Computed values

## perovskite BaTiO₃ with 1 Bi and 1 K for Ba per 8 formula units, lowest-energy config. found, stress = 0, SG Cm
PBEsol results
remark: not checked against measurements; functionals give different space groups
lowest optical phonon frequency at q = 0 (40-atom cell, no non-analytic correction): 41 cm⁻¹
highest zone-centre optical phonon frequency in the 40-atom cell without LO-TO splitting: 788 cm⁻¹

## rock-salt MgO supercell with 1 of its 16 Mg atoms replaced by Cd, stress-free, space group Im-3m
PBEsol results
remark: not checked against measurements
lowest optical phonon frequency at q = 0 (32-atom cell, no non-analytic correction): 154 cm⁻¹
highest zone-centre optical phonon frequency in the 32-atom cell without LO-TO splitting: 620 cm⁻¹

## rock-salt MgO with 4 Y for Mg and 2 Mg vacancies in 16 formula units, lowest arrangement found, stress-free, space group C2
PBEsol results
remark: not checked against measurements
lowest optical phonon frequency at q = 0 (30-atom cell, no non-analytic correction): 98 cm⁻¹
highest zone-centre optical phonon frequency in the 30-atom cell without LO-TO splitting: 677 cm⁻¹

## perovskite (BaZrO₃)_8 cell with 1 O missing and Ba occupying 1 of the Zr positions, space group P1, fully optimized lattice, most stable atomic arrangement found
PBEsol results
remark: not checked against measurements
lowest optical phonon frequency at q = 0 (39-atom cell, no non-analytic correction): 49 cm⁻¹
highest zone-centre optical phonon frequency in the 39-atom cell without LO-TO splitting: 764 cm⁻¹

## a (111) superlattice of perovskite SrZrO3 and BaZrO3, 2 and 2 cation planes in turn, stress-free, space group P-1
PBEsol results
remark: not checked against measurements; its symmetry isn't settled; a negative frequency is imaginary
lowest optical phonon frequency at q = 0 (40-atom cell, no non-analytic correction): -12 cm⁻¹
highest zone-centre optical phonon frequency in the 40-atom cell without LO-TO splitting: 785 cm⁻¹

## (K, Ta) co-doped Ruddlesden-Popper Sr₅Ti₄O₁₃ (1 K on Sr sites and 1 Ta on Ti sites per 2 formula units), space group C2, fully optimized lattice, most stable atomic arrangement found
PBEsol results
remark: not checked against measurements
lowest optical phonon frequency at q = 0 (44-atom cell, no non-analytic correction): 44 cm⁻¹
highest zone-centre optical phonon frequency in the 44-atom cell without LO-TO splitting: 845 cm⁻¹

## 16-formula-unit rock-salt MgO cell with 1 Ti on the Mg sublattice and 1 empty Mg site, lowest-energy arrangement identified, zero stress, space group I4/mmm
PBEsol results
remark: not checked against measurements
lowest optical phonon frequency at q = 0 (31-atom cell, no non-analytic correction): 190 cm⁻¹
highest zone-centre optical phonon frequency in the 31-atom cell without LO-TO splitting: 658 cm⁻¹

## perovskite CaTiO3 with 1 Bi for Ca and 1 Li for Ca in 8 formula units, lowest arrangement found, stress-free, space group Pm
PBEsol results
remark: not checked against measurements
lowest optical phonon frequency at q = 0 (40-atom cell, no non-analytic correction): 61 cm⁻¹
highest zone-centre optical phonon frequency in the 40-atom cell without LO-TO splitting: 797 cm⁻¹

## anatase TiO2 with 1 S for O in 16 formula units, stress-free, space group P1
PBEsol results
remark: not checked against measurements; functionals give different space groups
lowest optical phonon frequency at q = 0 (48-atom cell, no non-analytic correction): 62 cm⁻¹
highest zone-centre optical phonon frequency in the 48-atom cell without LO-TO splitting: 801 cm⁻¹

## perovskite BaZrO3 with 1 Sc for Zr and 1 interstitial H in 8 formula units, lowest arrangement found, stress-free, space group Pm
PBEsol results
remark: not checked against measurements
lowest optical phonon frequency at q = 0 (41-atom cell, no non-analytic correction): 40 cm⁻¹
highest zone-centre optical phonon frequency in the 41-atom cell without LO-TO splitting: 3035 cm⁻¹